{"formula": "rubidium silver nickel fluoride Rb2AgNiF6", "sg": "#225", "case": "(110) facet, 11.9 Å film", "xc": "SevenNet-l3i5 (machine-learned potential)", "surface formation energy [J/m2]": 0.47}
{"formula": "SrLaGa2 intermetallic", "sg": "#11", "case": "(010) facet, 4.3 Å film", "xc": "PBEsol", "surface formation energy [J/m2]": 0.88}
{"formula": "Ni2AgIn intermetallic", "sg": "#164", "case": "(10-10) facet, 5.8 Å film", "xc": "PBEsol", "surface formation energy [J/m2]": 1.45}
{"formula": "yttrium vanadium oxide Y2V2O7", "sg": "#12", "case": "(110) facet, 16.0 Å film", "xc": "PBEsol", "surface formation energy [J/m2]": 0.98}
{"formula": "V", "sg": "Im-3m", "case": "(001) surface, 10.4 Å film", "xc": "PBEsol", "surface formation energy [J/m2]": 2.73, "measured": "V (bcc, Im-3m): mean surface energy = 2.5 J/m²"}
{"formula": "monoclinic ZnAs2 (001) surface", "case": "3.9 Å film", "xc": "PET-MAD-S 1.6+D3(BJ) (machine-learned potential)", "surface formation energy [J/m2]": 0.72}
{"formula": "YCo2In intermetallic", "sg": "#51", "case": "(001) facet, 7.1 Å film", "xc": "MACE-MPA-0 (machine-learned potential)", "surface formation energy [J/m2]": 0.72}
{"formula": "Ti5WRu6", "sg": "Immm", "case": "(001) surface, 12.9 Å film", "xc": "GAM", "remark": "doubtful: it includes the strain energy of another functional's geometry", "surface formation energy [J/m2]": 2.81}